Calculated properties

- ZrTiO4 [P2/c]: DFT-r2SCAN magnetization M 0.00 μB per atom
- GaIrMg [Pnma]: DFT-r2SCAN magnetization M 0.00 μB per atom
- LiThTe2 [Fm-3m]: DFT-PBE magnetization M 0.00 μB per atom
- GaZnIr [Fdd2]: DFT-r2SCAN magnetization M 0.00 μB per atom